First-principles data

| Formula | Space group | System | Functional | Remark | Result |
|---|---|---|---|---|---|
| amorphous ternary oxide containing indium and gallium in a mole ratio of 1 to 1 | - | In atom (neighbours O at 2.12, 2.12, 2.14 and 2.27 Å; H at 1.78 and 2.34 Å; nearest metal Ga at 3.07 Å; 1.78 Å from the defect) at an O vacancy holding two H (charge 0; as two H on metals; the missing O was bonded to 2 In and 1 Ga; nearest metals Ga at 1.9 Å, In at 2.1 Å, In at 2.2 Å, Ga at 3.6 Å and In at 3.7 Å) | r²SCAN ΔSCF | not checked against measurements; a learned potential made the glass | In 3d chemical shift in binding energy, referenced to the average of all In sites in the defect-free film -0.14 eV |
| a-In–Ga–Zn–O with cation ratio In:Ga:Zn = 3:2:1 | - | In atom (with a share of the trapped electrons; neighbours O at 2.13, 2.20, 2.22, 2.28 and 2.59 Å; nearest metal In at 2.87 Å; 2.07 Å from the defect) at an O vacancy (charge 0; the missing O was bonded to 2 In and 2 Ga; nearest metals In at 2.1 Å, In at 2.1 Å, Ga at 2.1 Å, Ga at 2.4 Å and In at 3.5 Å) | LAK ΔSCF on r²SCAN geometries | not checked against measurements; a learned potential made the glass | In 3d chemical shift in binding energy, referenced to the average of all In sites in the defect-free film -0.50 eV |
| amorphous ternary oxide containing indium and gallium in a mole ratio of 2 to 1 | - | In atom (with a share of the trapped electrons; neighbours O at 2.12, 2.18, 2.34 and 2.49 Å; nearest metal In at 2.79 Å; 3.41 Å from the defect) at interstitial H (charge -1; as a hydroxyl; nearest metals Ga at 2.4 Å, In at 2.4 Å, Ga at 2.4 Å, In at 2.7 Å and Ga at 2.7 Å) | r²SCAN ΔSCF | not checked against measurements; a learned potential made the glass; the structure isn't a minimum in HSE06; metals trap two of the electrons, and in HSE06 such forms are almost never as stable as charge +1; without the cell's charged background, about 0.2 eV higher per unit of positive charge | In 3d chemical shift in binding energy, referenced to the average of all In sites in the defect-free film -0.18 eV |
| amorphous InGaZnO4 (cooled at 270 K/ps) | - | In atom (neighbours O at 2.06, 2.19, 2.27, 2.38 and 2.54 Å; H at 1.75 Å; nearest metal Zn at 3.09 Å; 1.75 Å from the defect) at interstitial H (charge -1; as H on metal; nearest metals In at 1.8 Å, Zn at 2.0 Å, Zn at 2.5 Å, Ga at 3.2 Å and Zn at 3.2 Å) | HSE06 ΔSCF on r²SCAN geometries | not checked against measurements; a learned potential made the glass; usually not the lowest form at this charge; includes a lasting rearrangement of the glass; without the cell's charged background, about 0.2 eV higher per unit of positive charge | In 3d chemical shift in binding energy, referenced to the average of all In sites in the defect-free film -0.06 eV |
| a-In–Ga–Zn–O with cation ratio In:Ga:Zn = 5:1:3 | - | In atom (with a share of the trapped electrons; neighbours O at 2.10, 2.21, 2.27, 2.30 and 2.36 Å; nearest metal In at 2.75 Å; 2.64 Å from the defect) at interstitial H (charge -1; as a hydroxyl; nearest metals Zn at 2.6 Å, In at 2.6 Å, Zn at 3.0 Å, In at 3.0 Å and In at 3.2 Å) | LAK ΔSCF on r²SCAN geometries | not checked against measurements; a learned potential made the glass; it may ionize in a larger cell; metals trap two of the electrons, and in HSE06 such forms are almost never as stable as charge +1; includes a lasting rearrangement of the glass; without the cell's charged background, about 0.2 eV higher per unit of positive charge | In 3d chemical shift in binding energy, referenced to the average of all In sites in the defect-free film -0.51 eV |
| bixbyite In2O3 | Ia-3 | Br on O's site, charge +1, atom: In with 5 O at 2.06 to 2.22 Å and 1 Br at 2.57 Å, 2.6 Å from the defect | r²SCAN ΔSCF | such values missed their lab check, which had only other elements | In 3d BE shift referenced to the same crystallographic site in the pristine host 0.74 eV; ΔEB(In 3d) relative to the perfect-crystal In site average 0.70 eV; initial-state contribution to the In 3d core-level shift relative to the same site in the perfect crystal 0.85 eV; final-state relaxation contribution to the In 3d BE shift from the perfect-lattice value at the same site -0.11 eV |
| amorphous In-Ga-Zn oxide (In:Ga:Zn = 4:2:3) | - | In atom (neighbours O at 2.08, 2.11, 2.14, 2.14 and 2.24 Å; nearest metal In at 3.19 Å), defect-free, quenched sample 3 | r²SCAN ΔSCF | not checked against measurements; a learned potential made the glass | In 3d chemical shift in binding energy, referenced to the average of all In sites in the defect-free film -0.01 eV |
| a-In–Ga–Zn–O with cation ratio In:Ga:Zn = 1:1:2 | - | In atom (with a share of the trapped electrons; neighbours O at 2.20, 2.24, 2.27 and 2.33 Å; nearest metal Zn at 2.77 Å; 1.72 Å from the defect) at an O vacancy (charge 0; the missing O was bonded to 2 In and 2 Zn; nearest metals Zn at 1.7 Å, In at 1.7 Å, In at 2.3 Å, Zn at 3.0 Å and Ga at 3.5 Å) | r²SCAN ΔSCF | not checked against measurements; a learned potential made the glass; the structure isn't a minimum in HSE06 | In 3d chemical shift in binding energy, referenced to the average of all In sites in the defect-free film -0.14 eV |
| amorphous In-Zn oxide (In:Zn = 1:1) | - | In atom (neighbours O at 2.01, 2.07, 2.10, 2.24 and 2.35 Å; nearest metal Zn at 2.99 Å), defect-free, quenched sample 2 | HSE06 ΔSCF on r²SCAN geometries | not checked against measurements; a learned potential made the glass | In 3d chemical shift in binding energy, referenced to the average of all In sites in the defect-free film 0.07 eV |
| amorphous HfO2 on an amorphous InGaZnO4 substrate | - | In atom (bonded to 5 O at 2.09 to 2.21 Å; 2.5 Å from the defect's centre; 3.7 Å into the amorphous InGaZnO4 from the interface) at interstitial H (charge +1; 5.8 Å into the amorphous InGaZnO4 from the interface) in a stack | PBEsol ΔSCF on HSE06 geometries | atoms' shifts narrowly missed their lab check; one small model of the interface; includes a wider rearrangement of the stack | In 3d binding energy shift relative to the average inside the defect-free amorphous InGaZnO4 0.36 eV; In 3d core-level shift in the initial-state approximation, relative to the average for atoms inside the amorphous InGaZnO4 in the absence of the defect 0.34 eV; final-state term in ΔEB(In 3d), taking the interior mean of the defect-free amorphous InGaZnO4 as zero 0.02 eV |
| indium(III) phosphide (InP) | - | In vacancy, charge -3, atom: In with 4 P at 2.52 to 2.60 Å, 4.0 Å from the defect | r²SCAN ΔSCF | such values missed their lab check, which had only other elements; one k-point can split like atoms by about 0.3 eV | change in indium 3d binding energy from its perfect-crystal value -0.86 eV; initial-state contribution to the In 3d core-level shift relative to the perfect crystal -0.85 eV; final-state contribution to the In 3d core-level shift relative to the perfect crystal -0.01 eV |
| a-In–Ga–Zn–O with cation ratio In:Ga:Zn = 1:4:1 | - | In atom (with a share of the trapped electrons; neighbours O at 2.09, 2.25, 2.34 and 2.45 Å; nearest metal Ga at 2.61 Å; 1.09 Å from the defect) at an O vacancy (charge 0; the missing O was bonded to 1 In and 2 Ga; nearest metals In at 1.1 Å, Ga at 1.5 Å, Ga at 3.2 Å, Ga at 3.3 Å and Ga at 3.4 Å) | r²SCAN ΔSCF | not checked against measurements; a learned potential made the glass; includes a lasting rearrangement of the glass | In 3d chemical shift in binding energy, referenced to the average of all In sites in the defect-free film 0.06 eV |
| a-In–Ga–Zn–O with cation ratio In:Ga:Zn = 1:3:6 | - | In atom (with a share of the trapped electrons; neighbours O at 2.09, 2.20, 2.20 and 2.26 Å; nearest metal Zn at 2.61 Å; 4.48 Å from the defect) at interstitial H (charge -1; as a hydroxyl; nearest metals Zn at 2.4 Å, Zn at 2.4 Å, Zn at 2.6 Å, Ga at 2.7 Å and Ga at 2.8 Å) | r²SCAN ΔSCF | not checked against measurements; a learned potential made the glass; metals trap two of the electrons, and in HSE06 such forms are almost never as stable as charge +1; includes a lasting rearrangement of the glass; without the cell's charged background, about 0.2 eV higher per unit of positive charge | In 3d chemical shift in binding energy, referenced to the average of all In sites in the defect-free film -0.21 eV |
| amorphous In-Ga-Zn oxide (In:Ga:Zn = 3:1:2) | - | metal atom (of those within 4 Å) whose 1s level changes most at an O vacancy (charge +2) | HSE06 ΔSCF on r²SCAN geometries | not checked against measurements; a learned potential made the glass; without the cell's charged background, about 0.2 eV higher per unit of positive charge; some sites include a lasting rearrangement of the glass | mean In 3d core-level binding-energy shift over 12 In sites (relative to the In mean in the defect-free film) 0.54 eV; lowest In 3d chemical shift from the mean indium binding energy in the defect-free film (12 sites where the atom is indium) -0.01 eV; In 3d core-level shift (CLS) from the mean In 3d BE of the defect-free film, maximum across the 12 sites that are In 0.98 eV; In 3d BE shift vs. the defect-free film's In mean (average of the 4 sites with 4 O as bonded neighbors) 0.73 eV; In 3d BE shift vs. the defect-free film's In mean (average of the 8 sites with 5 O as bonded neighbors) 0.45 eV; mean Zn 2p core-level binding-energy shift over 9 Zn sites (relative to the Zn mean in the defect-free film) 0.64 eV |
| a-In–Ga–Zn–O with cation ratio In:Ga:Zn = 1:3:2 | - | In atom (with a share of the trapped electrons; neighbours O at 2.12, 2.15 and 2.23 Å; nearest metal Ga at 2.67 Å; 1.44 Å from the defect) at an O vacancy (charge 0; the missing O was bonded to 2 In, 1 Ga and 1 Zn; nearest metals In at 1.4 Å, Ga at 1.6 Å, In at 2.5 Å, Zn at 2.6 Å and Ga at 3.7 Å) | r²SCAN ΔSCF | not checked against measurements; a learned potential made the glass | In 3d chemical shift in binding energy, referenced to the average of all In sites in the defect-free film -0.04 eV |
| a-In–Ga–Zn–O with cation ratio In:Ga:Zn = 2:1:1 | - | In atom (with a share of the trapped electrons; neighbours O at 2.16, 2.21, 2.22 and 2.34 Å; nearest metal In at 2.83 Å; 3.59 Å from the defect) at interstitial H (charge -1; as a hydroxyl; nearest metals Zn at 2.3 Å, In at 2.6 Å, In at 2.7 Å, In at 3.0 Å and In at 3.0 Å) | r²SCAN ΔSCF | not checked against measurements; a learned potential made the glass; it may ionize in a larger cell; metals trap two of the electrons, and in HSE06 such forms are almost never as stable as charge +1; without the cell's charged background, about 0.2 eV higher per unit of positive charge | In 3d chemical shift in binding energy, referenced to the average of all In sites in the defect-free film -0.67 eV |
| a-In–Ga–Zn–O with cation ratio In:Ga:Zn = 5:1:6 | - | In atom (with a share of the trapped electrons; neighbours O at 2.08, 2.16, 2.27 and 2.30 Å; nearest metal Ga at 2.85 Å; 1.77 Å from the defect) at an O vacancy (charge 0; the missing O was bonded to 1 In, 1 Ga and 2 Zn; nearest metals Ga at 1.7 Å, In at 1.8 Å, Zn at 1.9 Å, Zn at 2.8 Å and Zn at 2.9 Å) | LAK ΔSCF on r²SCAN geometries | not checked against measurements; a learned potential made the glass | In 3d chemical shift in binding energy, referenced to the average of all In sites in the defect-free film -0.78 eV |
| amorphous ternary oxide containing indium and gallium in a mole ratio of 3 to 1 | - | In atom (with a share of the trapped electrons; neighbours O at 2.05, 2.12 and 2.13 Å; nearest metal In at 2.84 Å; 2.87 Å from the defect) at interstitial H (charge -1; as a hydroxyl; nearest metals In at 2.6 Å, In at 2.7 Å, In at 2.8 Å, In at 2.9 Å and In at 3.1 Å) | HSE06 ΔSCF on r²SCAN geometries | not checked against measurements; a learned potential made the glass; it may ionize in a larger cell; metals trap two of the electrons, and in HSE06 such forms are almost never as stable as charge +1; without the cell's charged background, about 0.2 eV higher per unit of positive charge | In 3d chemical shift in binding energy, referenced to the average of all In sites in the defect-free film -0.63 eV |
| amorphous In-Zn oxide (In:Zn = 5:1) | - | In atom (with a share of the trapped electrons; neighbours O at 2.12, 2.16 and 2.19 Å; nearest metal Zn at 2.78 Å; 2.99 Å from the defect) at interstitial H (charge -1; as a hydroxyl; nearest metals Zn at 2.5 Å, In at 2.6 Å, In at 2.8 Å, In at 2.9 Å and In at 2.9 Å) | HSE06 ΔSCF on r²SCAN geometries | not checked against measurements; a learned potential made the glass; it may ionize in a larger cell; metals trap two of the electrons, and in HSE06 such forms are almost never as stable as charge +1; includes a lasting rearrangement of the glass; without the cell's charged background, about 0.2 eV higher per unit of positive charge | In 3d chemical shift in binding energy, referenced to the average of all In sites in the defect-free film -0.65 eV |